Computed values

Co(0001) (clean surface), C atom (bonded to O and 2 C, and to Co of the surface; one of 2 alike) of intact adsorbed acetylacetone (enol), coverage 1.19 per nm²; RPBE ΔSCF on r2SCAN+rVV10 geometries (remark: its lab check passed, but had no case like this); C 1s core-level binding energy relative to E_F (calibrated against one experimental peak) 285.40 eV
bare Ru(0001), C atom (in CH3; bonded to 3 H, and to 2 Ru of the surface) of the adsorbed product of the step AlMe3 → AlMe2* + Me*, coverage 0.99 per nm²; r2SCAN ΔSCF on r2SCAN+rVV10 geometries (remark: its lab check passed, but had no case like this; the product may have lower forms); C 1s core-level binding energy relative to E_F (calibrated against one experimental peak) 283.89 eV
H–Si(100)(2×1) with one Si–H bond per dimer atom, C atom (in C5H9O2; bonded to 3 H and C; one of 2 alike) of reacted acetylacetone (enol) (turned into C5H9O2 (with H from the slab, on Si)), coverage 0.85 per nm²; PBEsol ΔSCF on r2SCAN+rVV10 geometries (remark: other products may be lower); C 1s binding energy (referenced to the vacuum level of the adsorbate-free surface, calibrated to one measured line) 289.21 eV
clean NiAl(110) slab, C atom (bonded to N and 2 C; 3.2 Å above the adsorbate-free surface's top heavy atom) of intact adsorbed benzotriazole, coverage 1.08 per nm²; r2SCAN ΔSCF on r2SCAN+rVV10 geometries (remark: its lab check passed, but had no case like this); C 1s core-level binding energy relative to E_F (calibrated against one experimental peak) 285.99 eV
gaseous tetrakis(diethylamido)hafnium (Hf(NEt2)4), C atom (bonded to 3 H and C; one of 8 alike), isolated molecule; HSE06 ΔSCF on r2SCAN+rVV10 geometries (remark: its lab check passed, but lacked some of these elements); carbon 1s ionisation energy referred to the vacuum level and calibrated against one measured line 289.99 eV; C 1s binding energy shift relative to C bonded to 4 H in gas-phase CH4 -0.85 eV
Ir(111) (clean surface), C atom (in C2H6B; bonded to 3 H and B, and to Ir of the surface) of reacted BMe3 (split into C2H6B (on Ir) and CH3 (on Ir)), coverage 0.98 per nm²; RPBE ΔSCF on r2SCAN+rVV10 geometries (remark: its lab check passed, but had no case like this; other products may be lower); C 1s core-level binding energy relative to E_F (calibrated against one experimental peak) 283.54 eV
aminated monoclinic HfO2(001), with 3.8 bridging NH2 and 3.8 bridging OH per nm², C atom (bonded to 2 C and N) of intact adsorbed aniline, coverage 0.95 per nm²; HSE06 ΔSCF on r2SCAN+rVV10 geometries (remark: its lab check passed, but had no case like this; the surface is metastable, as it has a lower form); C 1s binding energy (referenced to the vacuum level of the adsorbate-free surface, calibrated to one measured line) 290.74 eV
adsorbate-free (111) surface of CoSi2 with Si/Co/Si as its top three atomic layers, C atom (bonded to 2 H and 2 C; one of 2 alike) of intact adsorbed BuSH, coverage 0.91 per nm²; PBEsol ΔSCF on r2SCAN+rVV10 geometries (remark: its lab check passed, but had no case like this; the hole is probably overscreened in this small cell); C 1s core-level binding energy relative to E_F (calibrated against one experimental peak) 284.81 eV
Al(111) (clean surface), C atom (in C2H6N; bonded to 3 H and N; one of 2 alike) of the adsorbed product of the step Hf(NMe2)4 → Hf(NMe2)3* + NMe2*, coverage 0.91 per nm²; r2SCAN ΔSCF on r2SCAN+rVV10 geometries (remark: its lab check passed, but had no case like this; the product may have lower forms); C 1s core-level binding energy relative to E_F (calibrated against one experimental peak) 285.62 eV
bare amorphous InGaZnO4 substrate, C atom (bonded to 3 H and Al, and to In of the surface) of intact adsorbed AlMe3, coverage 0.86 per nm²; PBEsol ΔSCF on r2SCAN+rVV10 geometries (remark: its lab check passed, but had no case like this; one small patch, and a learned potential made the glass; at best metastable, as a reacted form is lower); C 1s binding energy (referenced to the vacuum level of the adsorbate-free surface, calibrated to one measured line) 289.60 eV
gaseous triethylantimony (SbEt3), C atom (bonded to 3 H and C; one of 3 alike), isolated molecule; r2SCAN ΔSCF on r2SCAN+rVV10 geometries (remark: its lab check passed, but lacked some of these elements); carbon 1s ionisation energy referred to the vacuum level and calibrated against one measured line 290.40 eV; C 1s binding energy shift relative to C bonded to 4 H in gas-phase CH4 -0.44 eV; C 1s initial-state shift vs. C bound to 4 H in CH4(g) 0.37 eV; screening term in ΔE_B(C 1s) relative to C bound to 4 H in CH4(g) -0.81 eV
a-SiO2 functionalized with OH at 4.1 groups/nm², C atom (bonded to 2 N, and to Si of the surface) of intact adsorbed 1,3-dimethylimidazol-2-ylidene, coverage 0.69 per nm²; HSE06 ΔSCF on r2SCAN+rVV10 geometries (remark: its lab check passed, but had no case like this; one small patch, and a learned potential made the glass; the surface is metastable, as it has a lower form; at best metastable, as a reacted form is lower); C 1s binding energy (referenced to the vacuum level of the adsorbate-free surface, calibrated to one measured line) 292.34 eV
Si0.5Ge0.5(100)-(2×1), with one H on each dimer atom, C atom (in C2H2F3O2; bonded to 3 F and C) of reacted CF3COOH (turned into C2H2F3O2 (with H from the slab, on Si)), coverage 0.82 per nm²; r2SCAN ΔSCF on r2SCAN+rVV10 geometries (remark: one random arrangement of the alloy; other products may be lower); C 1s binding energy (referenced to the vacuum level of the adsorbate-free surface, calibrated to one measured line) 297.05 eV
hydroxylated α-Al2O3(0001), with 15.3 bridging OH per nm², C atom (in C4H12NSi; bonded to N and 3 C) of the adsorbed product of the step O-H* + SiH2(NHtBu)2 → O-SiH2(NHtBu)* + tBuNH2, coverage 0.73 per nm²; r2SCAN ΔSCF on r2SCAN+rVV10 geometries (remark: its lab check passed, but had no case like this; the product may have lower forms); C 1s binding energy (referenced to the vacuum level of the adsorbate-free surface, calibrated to one measured line) 290.69 eV
O-covered Mo(110) (0.50 ML, threefold sites, 2×1), C atom (bonded to O and 2 C) of intact adsorbed acetone, coverage 0.89 per nm²; PBEsol ΔSCF on r2SCAN+rVV10 geometries; C 1s core-level binding energy relative to E_F (calibrated against one experimental peak) 285.66 eV
clean NiSi(010) surface (indexed in Pnma with b as the shortest axis), C atom (bonded to 3 H and Al, and to Ni of the surface; C-Al 2.14 Å, C-surface Ni 2.15 Å) of intact adsorbed AlMe3, coverage 0.89 per nm²; r2SCAN ΔSCF on r2SCAN+rVV10 geometries (remark: its lab check passed, but had no case like this; the thin slab distorts; the surface is metastable, as it has a lower form; at best metastable, as a reacted form is lower); C 1s core-level binding energy relative to E_F (calibrated against one experimental peak) 283.74 eV
hydroxylated w-ZnO(0001) with a bridging OH coverage of 5.6 nm⁻², C atom (in C6H18HfN3; bonded to 3 H and N; one of 6 alike) of the adsorbed product of the step O-H* + Hf(NMe2)4 → O-Hf(NMe2)3* + HNMe2, coverage 0.92 per nm²; PBEsol ΔSCF on r2SCAN+rVV10 geometries (remark: its lab check passed, but had no case like this; the slab has an unscreened polarization field; the slab's own field lowers the top's lines by roughly 0.2 eV against the substrate's; the product may have lower forms); C 1s binding energy (referenced to the vacuum level of the adsorbate-free surface, calibrated to one measured line) 289.07 eV
clean RuAl(110) slab, C atom (in CH3; bonded to 3 H, and to 2 Ru of the surface) of reacted GaMe3 (split into CH3Ga (on Ru), CH3 (on Ru) and CH3 (on Al and Ru)), coverage 1.00 per nm²; r2SCAN ΔSCF on r2SCAN+rVV10 geometries (remark: its lab check passed, but had no case like this; other products may be lower); C 1s core-level binding energy relative to E_F (calibrated against one experimental peak) 283.88 eV
W(110) (clean surface), C atom (bonded to 2 H and C, and to 3 W of the surface) of intact adsorbed (2,4-dimethylpentadienyl)(ethylcyclopentadienyl)ruthenium, coverage 0.88 per nm²; r2SCAN ΔSCF on r2SCAN+rVV10 geometries (remark: its lab check passed, but had no case like this; partly dissociated, with a bond stretched by over 18%); C 1s core-level binding energy relative to E_F (calibrated against one experimental peak) 284.76 eV
gaseous hexafluoroethane (C2F6), C atom (bonded to 3 F and C; one of 2 alike), isolated molecule; RPBE ΔSCF on r2SCAN+rVV10 geometries; carbon 1s ionisation energy referred to the vacuum level and calibrated against one measured line 299.22 eV; C 1s binding energy shift relative to C bonded to 4 H in gas-phase CH4 8.38 eV
clean, distorted cubic TaN(100) surface, C atom (in C2H6N; bonded to 3 H and N; one of 2 alike) of reacted SiMe3(NMe2) (split into C3H9Si (on N) and C2H6N (on Ta)), coverage 0.65 per nm²; r2SCAN ΔSCF on r2SCAN+rVV10 geometries (remark: its lab check passed, but had no case like this; the thin slab distorts; the surface is metastable, as it has a lower form; the slab is probably too thin, so it may be 0.4 eV off; other products may be lower); C 1s core-level binding energy relative to E_F (calibrated against one experimental peak) 285.99 eV
clean GaN(10-10) slab, C atom (bonded to 3 H and C) of intact adsorbed EtOH, coverage 1.01 per nm²; r2SCAN ΔSCF on r2SCAN+rVV10 geometries (remark: its lab check passed, but had no case like this; at best metastable, as a reacted form is lower); C 1s binding energy (referenced to the vacuum level of the adsorbate-free surface, calibrated to one measured line) 290.06 eV
clean MgO(100) slab, C atom (in C3H9Si; bonded to 3 H and Si; one of 3 alike) of reacted SiMe3Cl (split into C3H9Si (on O) and Cl (on Mg)), coverage 0.71 per nm²; HSE06 ΔSCF on r2SCAN+rVV10 geometries (remark: its lab check passed, but had no case like this; other products may be lower); C 1s binding energy (referenced to the vacuum level of the adsorbate-free surface, calibrated to one measured line) 288.67 eV
gaseous trimethylborane (BMe3), C atom (bonded to 3 H and B; one of 3 alike), isolated molecule; PBEsol ΔSCF on r2SCAN+rVV10 geometries; carbon 1s ionisation energy referred to the vacuum level and calibrated against one measured line 289.94 eV; C 1s binding energy shift relative to C bonded to 4 H in gas-phase CH4 -0.90 eV
gaseous aminotrimethylsilane (SiMe3(NH2)), C atom (bonded to 3 H and Si; one of 3 alike), isolated molecule; RPBE ΔSCF on r2SCAN+rVV10 geometries; carbon 1s ionisation energy referred to the vacuum level and calibrated against one measured line 289.73 eV; C 1s binding energy shift relative to C bonded to 4 H in gas-phase CH4 -1.11 eV
O/TiN(111) (1 ML in bulk-continuation N sites, 1/3 of the O present as OH), C atom (in C4HF5, which has no bond to the surface; bonded to 2 F and C; one of 2 alike) of reacted hexafluorobutadiene (split into C4HF5 (with H from the slab, with no bond to the surface) and HF (with H from the slab, with no bond to the surface)), coverage 1.08 per nm²; RPBE ΔSCF on r2SCAN+rVV10 geometries (remark: its lab check passed, but had no case like this; an idealized termination; other products may be lower; a charge-transfer final state, so the main line may lie higher); C 1s core-level binding energy relative to E_F (calibrated against one experimental peak) 288.41 eV
pristine β-Si3N4(0001), C atom (in C2H3O; bonded to 3 H and C) of reacted acetic acid (split into C2H3O (on N and Si) and OH (on Si)), coverage 0.67 per nm²; r2SCAN ΔSCF on r2SCAN+rVV10 geometries (remark: its lab check passed, but had no case like this; the surface is metastable, as it has a lower form; other products may be lower); C 1s binding energy (referenced to the vacuum level of the adsorbate-free surface, calibrated to one measured line) 291.24 eV
gaseous butylphosphonic acid (BuPO3H2), C atom (bonded to 2 H, C and P), isolated molecule; r2SCAN ΔSCF on r2SCAN+rVV10 geometries; carbon 1s ionisation energy referred to the vacuum level and calibrated against one measured line 290.85 eV; C 1s binding energy shift relative to C bonded to 4 H in gas-phase CH4 0.01 eV; C 1s initial-state shift vs. C bound to 4 H in CH4(g) 0.99 eV; screening term in ΔE_B(C 1s) relative to C bound to 4 H in CH4(g) -0.98 eV
bare Rh(111), C atom (bonded to 3 H and N; one of 2 alike) of intact adsorbed HNMe2, coverage 1.01 per nm²; r2SCAN ΔSCF on r2SCAN+rVV10 geometries (remark: its lab check passed, but had no case like this); C 1s core-level binding energy relative to E_F (calibrated against one experimental peak) 285.58 eV
gaseous dicarbonyl(cyclopentadienyl)(ethyl)ruthenium (RuCpEt(CO)2), C atom (bonded to H, 2 C and Ru; one of 5 alike), isolated molecule; RPBE ΔSCF on r2SCAN+rVV10 geometries (remark: its lab check passed, but lacked some of these elements); carbon 1s ionisation energy referred to the vacuum level and calibrated against one measured line 290.67 eV; C 1s binding energy shift relative to C bonded to 4 H in gas-phase CH4 -0.17 eV